First-principles data

crystal, system, method, remark, d_O-H [Å], O-O bond distance [Å], H···A distance as acceptor A in O–H···A [Å], H-to-acceptor separation in the H bond donated to oxygen [Å], z − z(top heavy atom of the adsorbate-free surface) [Å]
α-cristobalite SiO2(101) with 4.9 single silanols per nm², "O atom (in Cl2HO3Si; bonded to H and O; accepting an H bond from O, donating an H bond to O) of the adsorbed product of the step O-SiHCl2* + O3 → O-SiCl2(OOOH)* (earlier: SiHCl3 binds at O-H and loses Cl as HCl), coverage 0.61 per nm²", r²SCAN+rVV10, the product may have lower forms, 0.99, 1.40, 2.10, 1.82, 1.1